Calculated properties

Formula, Symmetry, Theory, CIE L*, CIELAB a*, b*, CIELAB chroma
calcium nickel rhodium carbide CaNiRh2C, "P4/mmm, #123", r²SCAN, 81, 2, 9, 9